Simulation summary

| formula | symmetry | method | average nearest-neighbor distance around Ge (CN = 4) [Å] | average nearest-neighbor distance around C (CN = 4) [Å] |
|---|---|---|---|---|
| monoclinic PbSi5GeC5 | Cm | r²SCAN | 2.241 | 2.014 |